Simulation summary

According to hybrid DFT (HSE06), O at an interstitial site in a-InGaZnO4 (site where the defect of charge 0 relaxes into a peroxide species, one O with Ga and In neighbors at 1.84 and 2.18 Å, its partner with Zn neighbors at 1.98 and 2.02 Å) (remark: a learned potential made the glass; not checked against measurements, and a related check on crystals missed; the RPA puts such levels lower in energy; one site in one model) has a (0/2−) CTL below the CBM of 0.99 eV.